Calculated properties

At the DFT-r2SCAN level, Ru₂O₃ (ruthenium(III) oxide) (space group R3̄c) shows a crystal density of 7.94 g/cm3, a ΔE vs. competing phases of 151 meV per atom and a crystal binding energy relative to isolated atoms of 5.15 eV/atom.

At the DFT-r2SCAN level, Ga₂BeSiN₄ (space group Pmn2₁) shows a crystal density of 4.93 g/cm3, a ΔE vs. competing phases of 30 meV per atom and a crystal binding energy relative to isolated atoms of 5.16 eV/atom.

According to r²SCAN+rVV10, TiTeF₈ (space group Pnma) has a crystal density of 3.73 g/cm3, a ΔE vs. competing phases of 14 meV per atom and a crystal binding energy relative to isolated atoms of 4.40 eV/atom.

At the DFT-r2SCAN level, SnZnV₆ (space group Amm2) shows a crystal density of 7.00 g/cm3 and a crystal binding energy relative to isolated atoms of 4.14 eV/atom.

According to r²SCAN+U+rVV10, TiPb₂O₄ (space group Cmc2₁) (no spin) has a crystal density of 8.57 g/cm3.

At the r²SCAN+U level, V₂NbCrLi₂O₈ (space group C2/c) shows a crystal density of 4.33 g/cm3 and a ΔE vs. competing phases of 26 meV per atom.

At the DFT-r2SCAN level, Mn₂Ba₂KAs₃ (space group Cmcm) shows a crystal density of 4.83 g/cm3, a ΔE vs. competing phases of 97 meV per atom and a crystal binding energy relative to isolated atoms of 3.40 eV/atom.

According to r²SCAN+rVV10, body-centered cubic aluminum has a crystal density of 2.77 g/cm3, a crystal binding energy relative to isolated atoms of 3.63 eV/atom and a Fermi-level density of states of 0.385 per eV per atom. As measured, Al (fcc, Fm-3m) has a density of 2.7 g/cm³ and a cohesive energy of 324 kJ/mol, or 3.36 eV per atom (0 K).

At the DFT-PBEsol level, OsTm₂Te (space group P6₃/mmc) shows a crystal density of 11.06 g/cm3, a ΔE vs. competing phases of 271 meV per atom and a Fermi-level density of states of 0.63 per eV per atom.

According to DFT-r2SCAN, FeMn₄SiB₂ (space group I4/mcm) has a crystal density of 6.66 g/cm3, a ΔE vs. competing phases of 1 meV per atom, a crystal binding energy relative to isolated atoms of 4.70 eV/atom and a Fermi-level density of states of 0.41 per eV per atom.

According to DFT-r2SCAN, IrMnSi (space group Pnma) has a crystal density of 10.71 g/cm3, a ΔE vs. competing phases of -122 meV per atom, a crystal binding energy relative to isolated atoms of 5.72 eV/atom and a Fermi-level density of states of 0.05 per eV per atom.

According to r²SCAN+rVV10, Y₄As₂Se₃ (space group Cmcm) has a crystal density of 5.35 g/cm3, a ΔE vs. competing phases of 52 meV per atom and a crystal binding energy relative to isolated atoms of 5.49 eV/atom.